Simulation summary

| compound | space group | method | result |
|---|---|---|---|
| zinc titanium nitride | P3m1, No. 156 | r2SCAN shifted to the HSE06 gap | calculated onset–gap separation (E<sub>onset</sub> − E<sub>gap</sub>) 0.34 eV; absorption threshold for vertical transitions at α = 10 μm⁻¹ 2.65 eV; direct-transition absorption coefficient α(589 nm) 0.00 per μm; ideal solar cell efficiency η (thickness L = 0.5 μm, direct absorption) 10.7 % |
| F5 Hg1 Ru1 | C2/c, No. 15 | r2SCAN+rVV10 shifted to the HSE06 gap | calculated onset–gap separation (E<sub>onset</sub> − E<sub>gap</sub>) 0.21 eV; absorption threshold for vertical transitions at α = 10 μm⁻¹ 1.98 eV; ideal solar cell efficiency η (thickness L = 0.5 μm, direct absorption) 22.3 % |